DFT-r2SCAN gives an O atom (bonded to 3 In and 1 Ga; to 2 In and 1 Ga without the defect; 2.48 Å from the defect) at interstitial H (charge -1; as a hydroxyl; nearest metals Ga at 2.4 Å, In at 2.7 Å, Ga at 2.7 Å, In at 2.9 Å and Ga at 3.2 Å) in amorphous phase of InGaZnO4 (3 K/ps quench) (remark: such values missed their lab check; a learned potential made the glass; it may ionize in a larger cell; metals trap two of the electrons, and in HSE06 such forms are almost never as stable as charge +1) a quadrupole coupling C_Q of ¹⁷O of -3.08 MHz and a field-gradient asymmetry η of 0.53.